Simulation summary

Compound  Symmetry  System  Method  Remark  Surface energy σ [J m⁻²]
(11-20) rhombohedral yttrium orthoaluminate surface  R-3c  8.0 Å thick layer  RPBE  doubtful: it includes the strain energy of another functional's geometry  1.1